First-principles data

| Crystal | Symmetry | Case | Theory | Remark | Result |
|---|---|---|---|---|---|
| hydrogenated amorphous silicon carbon nitride (SiCN:H) with 39 at.% H (model composition Si<sub>36</sub>N<sub>22</sub>C<sub>28</sub>H<sub>54</sub>) | - | one H2 molecule, transition state with a closest contact of 2.22 Å between two H atoms, at the bottleneck of one cell, centered 2.03 Å from the nearest atom of the glass before insertion | r²SCAN+rVV10 | the glass is a bond-switching model | highest harmonic frequency from the guest-only partial Hessian 4380 cm-1; guest harm. vib. freq. (2nd highest, glass fixed) 430 cm-1; 3rd highest guest harmonic frequency in the frozen-host approximation 290 cm-1; harmonic vibrational frequency of the guest's 4th highest mode with the glass atoms frozen 240 cm-1; harmonic vibrational frequency of the guest's 5th highest mode with the glass atoms frozen 170 cm-1 |
| CH<sub>3</sub>C(O)<sub>2</sub>CHC(CH<sub>3</sub>)O* → CH<sub>3</sub>C(CH)O* + CH<sub>3</sub>C(O)O* on Rh(111) | - | - | optB88-vdW//rev-vdW-DF2 | the same calculation in rev-vdW-DF2 missed its lab check | transition-state energy relative to the adsorbed reactant 0.16 eV |
| bare Mo(110) | - | reaction AlEt3 → AlEt2* + Et* (AlEt3 = triethylaluminium) at a full inhibitor layer of (dimethylamino)trimethylsilane (bound by SiMe3(NMe2) → SiC5H14N* + ½ H2; 2.0 per nm²), 1.54 nm² cell, gas at 10 Pa | transition-state theory on rev-vdW-DF2//r²SCAN+rVV10 | not checked against measurements; the inhibitors move aside, over an unknown barrier; with estimated vibrations | Arrhenius activation energy at 250 °C, relative to the adsorbed state 0.21 eV; log10(k/s⁻¹) from the adsorbed state at 250 °C 11.0; log10(k_−1/s⁻¹) for the reverse step at 250 °C 3.6; base-10 logarithm of the reactive sticking coefficient, 250 °C -1.1 |
| Mo–Br bond scission of MoBr* to Mo* + Br* over the Si termination of tetragonal MoSi<sub>2</sub>(112) | - | - | optB88-vdW//rev-vdW-DF2 | this method puts whole depositions too far uphill | reaction energy E<sub>rxn</sub>, non-interacting separate adsorbates 0.69 eV |
| Si-I | - | (S<sub>Si</sub>–N<sub>i</sub>) defect complex, charge +1, atom: Si with 1 S at 2.33 Å and 3 Si at 2.34 to 2.38 Å, 2.3 Å from the defect | r²SCAN ΔSCF | such values missed their lab check; one k-point can split like atoms by about 0.3 eV; the frozen core may make Si's shifts 10 to 20% too large | ΔBE(Si 2p) vs. defect-free bulk 1.22 eV; initial-state contribution to the Si 2p core-level shift relative to the perfect crystal 1.23 eV; screening contribution to the Si 2p binding-energy shift with respect to the pristine crystal -0.01 eV |
| solid AsF5 | - | molecular crystal, space group P63/mmc, 2 formula units per primitive cell | rev-vdW-DF2 | this method missed its lab check on differences between like compounds; melting and decomposition are ignored; this functional's sublimation energies depend on the pseudopotentials | common logarithm of the equilibrium vapor pressure in Pa at -175 °C -4.3; common logarithm of the equilibrium vapor pressure in Pa at -125 °C 1.6; common logarithm of the equilibrium vapor pressure in Pa at -75 °C 4.4; common logarithm of the equilibrium vapor pressure in Pa at 25 °C 7.1; T<sub>sub</sub>(P<sub>vap</sub> = 1 Torr) 156 K |
| Sn/1H-WSe<sub>2</sub> monolayer with one upper-face Se monovacancy (one Sn atom, no substrate) | - | where the adatom comes to rest from above, 2D periodic sheet model with 80 atoms | r²SCAN+rVV10 | - | highest occupied level relative to vacuum on the atom side -5.11 eV; LUMO energy referenced to vacuum at the atom-bearing face -4.53 eV |
| dissociation of GeCl<sub>3</sub>(NCO)⁻ into GeCl<sub>2</sub>(NCO)⁻ and Cl in the gas phase | - | - | ωB97M-V//ωB97X-D3(BJ) | not checked against measurements | dissociation energy (T = 0 K) 1.86 eV |
| Hf1 O2 | P2<sub>1</sub>/c, No. 14 | baddeleyite cell with a < b < c and monoclinic angle 100°, strained equibiaxially in tension in (010), out-of-plane dimension free to relax | RPBE | past the first instability in r2SCAN | mean in-plane Cauchy stress at a biaxial strain of 5% 10.3 GPa; mean in-plane Cauchy stress at a biaxial strain of 6% 10.1 GPa |
| clean W(110) | - | reaction [C2H3O2]* + WCl5 → Cl* + [C2H3O2]WCl4* at a full inhibitor layer of acetic acid (bound by AcOH → C2H3O2* + ½ H2; 7.4 per nm²), A = 1.48 nm², P = 10 Pa | transition-state theory on optB88-vdW//r²SCAN+rVV10 | not checked against measurements; from a constrained structure, not a true saddle; with estimated vibrations | base-10 logarithm of the reactive sticking coefficient, 400 °C -28.1 |
| SiH<sub>3</sub>Cl-adsorbed hydroxylated anatase TiO<sub>2</sub> (001) surface, 4.7 terminal OH groups/nm² | - | molecularly adsorbed at 0.78 per nm² | ωB97M-V//r²SCAN+rVV10 | not checked against measurements; partly dissociated, with a bond stretched by over 18%; the real surface's reconstruction is left out | ΔE<sub>ads</sub> (negative means binding) -0.71 eV |
| fcc Cu | - | - | DFT-PBEsol | not checked against measurements | resistivity–mean free path product, constant-λ approximation 6.52 ×10⁻¹⁶ Ω m² |
| the gas-phase ion-pair formation e⁻ + Se(NH2)(NEtMe) → Se(NH2)⁻ + NEtMe⁺ (rearranged) + e⁻ | - | - | CCSD(T)//ωB97X-D3(BJ) | not checked against measurements | thermodynamic threshold (T = 0 K) 5.83 eV |
| a shorted capacitor of polar (Pca21) Hf0.5Zr0.5O2 (001) between Ti-ended TiN(111) electrodes | - | 8 cation planes thick, ordered alloy, rock-salt TiN strained to fit the film, abrupt single-domain model, polarization counted from cubic fluorite, with 1/2 O added for each outermost cation at its top interface, polarized toward the top interface | HSE06 band edges on the r²SCAN+rVV10 line-up | this method missed its lab check | electron injection barrier at the electrode from which the polarization points away 1.31 eV; E<sub>C</sub> − E<sub>F</sub> at the interface that the polarisation points towards 0.86 eV; Schottky barrier for holes Φ<sub>Bp</sub> (P away from the contact) 4.46 eV; p-type SBH (polarization into the interface) 4.91 eV |
| methylated amorphous SiO<sub>2</sub> with 2.8 × 10¹⁴ Si-CH<sub>3</sub>/cm² and 1.4 × 10¹⁴ OH/cm² (SiOCH model) | - | MoO2Br2 adsorbed, A = 1.45 nm², P = 10 Pa | transition-state theory on optB88-vdW//r²SCAN+rVV10 | not checked against measurements; one patch of a glass that a learned potential made; the slab may have a lower form | log10 θ<sub>mol</sub>,eq (fractional, non-reactive) at 250 °C -6.2 |
| O_i defect in amorphous In-Ga-Zn oxide, cation ratio In:Ga:Zn = 1:3:6 | - | peroxide dumbbell when relaxed at charge 0, O–Zn bonds of 1.96/1.98 Å at one end and 2.01/2.07 Å at the other, ε<sub>F</sub> at CBM, vs. ½O<sub>2</sub> | DFT-r2SCAN | a learned potential made the glass; not checked against measurements, and a related check on crystals missed; one site in one model | ΔE<sub>f</sub> (charge -2) -1.17 eV |
| a free-standing (100) film of 6 cation layers cut from polar orthorhombic (Pca21) Hf0.5Zr0.5O2 | - | polar axis c, Hf and Zr in alternate planes, 1×2 cell, bare, doped with 2 Y for Hf and 1 O vacancy per 51 Å² cell, dopants in the middle layers | r²SCAN on r²SCAN+rVV10 geometries | not checked against measurements; the doped film is only metastable | solution energy relative to bixbyite Y<sub>2</sub>O<sub>3</sub> and monoclinic HfO<sub>2</sub> 0.624 eV per Y |
| reaction RuCp2* → Ru(Cp)* + (Cp)* on Ru(0001) precovered with 10.1 O per nm² | - | surface cell area 1.59 nm² | RPBE//rev-vdW-DF2 | DFT didn't follow the whole path | transition-state energy relative to the gas-phase reactant 2.80 eV |
| β-Si<sub>3</sub>N<sub>4</sub> | P6<sub>3</sub>/m, No. 176 | O<sub>N</sub> defect, charge -2, spin 1/2, on the N site with 3 Si at a mean 1.74 Å, about C1 symmetry, nucleus: N with 3 Si at 1.73 to 1.78 Å, 1.78 Å from the atom with the most spin | r²SCAN on HSE06 geometries | this charge is never the stable one | ¹⁴N quadrupole coupling constant e²qQ/h -2.10 MHz; Voronoi atomic spin population ρ 0.060 electrons |
| polar orthorhombic (Pca21) ZrO<sub>2</sub> with 6.25% Ce on the cation sites, the dopants filling adjacent cation planes in turn, normal to the b axis | - | mechanically free, Zr<sub>30</sub>Ce<sub>2</sub>O<sub>64</sub> cell, homogeneous polarization reversal along the pathway through the tetragonal polymorph | r²SCAN+rVV10 | not checked against measurements | ferroelectric switching energy barrier 34.0 meV per formula unit; total energy change on polarization reversal with the dopant configuration frozen -0.1 meV per formula unit; half of the polarisation reversal 2P_s along the c-axis 51.3 μC cm⁻² |
| pair of neutral Be and Pt atoms in vacuum | - | lowest-energy electronic solution found, vs. two non-interacting atoms | scalar-relativistic MP2 | not checked against measurements | interaction energy ΔE<sub>int</sub> at 0.15 Å 9049.0 eV; interaction energy ΔE<sub>int</sub> at 0.2 Å 4991.8 eV; interaction energy ΔE<sub>int</sub> at 0.25 Å 3056.0 eV; interaction energy ΔE<sub>int</sub> at 0.3 Å 2006.7 eV; interaction energy ΔE<sub>int</sub> at 0.35 Å 1367.6 eV; interaction energy ΔE<sub>int</sub> at 0.4 Å 954.0 eV |
| Hf adatom (single atom) on defect-free freestanding graphene | - | - | rev-vdW-DF2 on r²SCAN+rVV10 geometries | not checked against measurements | barrier to cross the sheet from its landing position 6.20 eV |
| monoclinic (P21/c) ZrO2 with N on 3.12% of the anion sites and F on 3.12% of the anion sites | - | variable-cell relaxation to zero stress, Zr<sub>32</sub>O<sub>60</sub>N<sub>2</sub>F<sub>2</sub> supercell | r²SCAN+rVV10 | not checked against measurements | mean electronic dielectric constant 4.92 |
| Ti(NMe2)4 adsorbed on amorphous InGaZnO4 with 6.9 OH per nm² | - | molecularly adsorbed at 0.86 per nm² | RPBE-D3//r²SCAN+rVV10 | not checked against measurements; one small patch, and a learned potential made the glass; the surface is metastable, as it has a lower form | ΔE<sub>ads</sub> (negative means binding) -2.02 eV |